First-principles data

1. KLiBi2Al2Ta2O12 (I4mm): DFT (PBE) (remark: doubtful: the cell and its end members may not have kept one structure) alloy formation enthalpy from the P4mm parent compounds KBiAlTaO6 and LiBiAlTaO6 -2.266 meV per atom